{"formula": "RuCr2Li5O8", "sg": "#5", "xc": "r²SCAN", "heat of formation [eV per atom]": -2.09}
{"formula": "CdBa2Te2Cl2", "sg": "#115", "xc": "r²SCAN+rVV10", "heat of formation [eV per atom]": -2.00}
{"formula": "VNbP2S6", "sg": "#5", "xc": "r²SCAN+rVV10", "heat of formation [eV per atom]": -0.69}
{"formula": "AlInP2", "sg": "#122", "xc": "HSEsol", "heat of formation [eV per atom]": -0.52}